| Crystal | Symmetry | Functional | ΔHf [eV atom⁻¹] |
|---|---|---|---|
| LiCu3TiS4 | P-43m | DFT (r2SCAN) | -1.0 |
| MnIrZn₂ | Fm3̄m | DFT (r2SCAN) | -0.3 |